First-principles data

r2SCAN+U gives monoclinic LaMgNiFeO$_{6}$ in Pc, monoclinic a volume of 10.7 Å³ per atom.

DFT-r2SCAN gives hexagonal Hf$_{4}$InC$_{2}$S in P-6m2, hexagonal a volume of 16.2 Å³ per atom.

DFT-r2SCAN predicts that orthorhombic Ca$_{2}$Ag$_{4}$In$_{5}$ in Immm, orthorhombic has a volume of 23.1 Å³ per atom.

DFT-r2SCAN gives cubic Zr$_{2}$MoCu in Fm-3m, cubic a volume of 17.9 Å³ per atom.